Calculated properties

Task: estimate the PBEsol on HSE06 geometries result for Mn on Ga's site next to Si on Ga's site in wurtzite GaN (P63mc) (charge 0, spin 5/2, about Cs symmetry, nucleus: Si with 4 N at 1.74 to 1.79 Å, part of the defect, 3.18 Å from the atom with the most spin).
Answer: ∫(ρ↑ − ρ↓) dV over the atom's Voronoi cell 0.011 electrons